Simulation summary

crystal & symmetry & system & theory & remark & result \\
\hline
TiPtSi & Pnma, No. 62 & geometry optimized at the r²SCAN level, axis convention b < a < c & hybrid DFT (HSE06) & - & average carrier speed at the Fermi level 3.02 ×10⁵ m/s \\
Mo & Im-3m, No. 229 & tensile loading in the [110] direction, uniaxial stress state & DFT (r2SCAN) & - & minimum eigenvalue of the acoustic tensor at 15% tensile strain 29.4 GPa; minimum eigenvalue of the acoustic tensor at 20% tensile strain 13.6 GPa \\
V_O defect in amorphous In-Ga-Zn oxide, In/Ga/Zn = 1/1/2 & - & E_F at CBM, ½O2 as reference state, 162-atom structure no. 1 & hybrid DFT (HSE06) & a learned potential made the glass; not checked against measurements; corrected for the glass's own relaxation & E_f + E_m (lowest formation energy, long-range migration barrier), q = +2 3.67 eV \\
amorphous 5:1:3 indium-gallium-zinc oxide & - & O atom (bonded to 3 In and 1 Ga; 3.13 Å from the defect) at an O vacancy (charge 0; the missing O was bonded to 3 In and 1 Zn; nearest metals In at 1.7 Å, In at 1.8 Å, In at 2.7 Å, Zn at 2.7 Å and In at 3.6 Å) & HSE06 on r2SCAN geometries & such values missed their lab check; a learned potential made the glass; the sign means little, as η is near 1 & ¹⁷O quadrupole coupling constant (C_Q) 2.66 MHz \\